Computed values

Ir3Mg (space group Imm2) | DFT-HSE06 | energy of formation -0.29 eV per atom
TaBSe (space group R-3m) | SevenNet-0 (machine-learned potential) (remark: doubtful: it includes the strain energy of another functional's geometry) | energy of formation -0.70 eV per atom
AuHfSnZr5 (space group Pmm2) | r2SCAN+SOC (remark: doubtful: it includes the strain energy of another functional's geometry) | energy of formation -0.41 eV per atom
SSe3Sn5Te (space group R3m) | DFT-PBEsol | energy of formation -0.42 eV per atom
Nb3Fe3Ni3In2Ga (space group Imm2) | DFT-r2SCAN | energy of formation -0.11 eV per atom
AlPdTiZn (space group F-43m) | AM05 | energy of formation -0.52 eV per atom
CSi5Sn2 (space group Cmm2) | DFT (LDA) | energy of formation 0.36 eV per atom
CaTiZnGa (space group F-43m) | DFT-HSE06 (remark: doubtful: it includes the strain energy of another functional's geometry) | energy of formation -0.14 eV per atom
ScPd2Ga (space group P63/mmc) | DFT-r2SCAN | energy of formation -0.88 eV per atom
YTlSe2 (space group P63/mmc) | PET-OMat-S (machine-learned potential) | energy of formation -1.40 eV per atom
GeHg3Se4 (space group C2) | SevenNet-l3i5+D3(BJ) (machine-learned potential) | energy of formation -0.12 eV per atom
SrBi2O4 (space group C2/m) | r2SCAN+D3(BJ) | energy of formation -1.89 eV per atom
AgMo2Pt (space group Pmm2) | DFT-r2SCAN | energy of formation 0.12 eV per atom
Al3GaPAsSb2 (space group Amm2) | SevenNet-0 (machine-learned potential) | energy of formation -0.31 eV per atom
WNi2 (space group Immm) | DFT-PBEsol | energy of formation -0.11 eV per atom
Ni2Ta (space group I4/mmm) | DFT-r2SCAN | energy of formation -0.32 eV per atom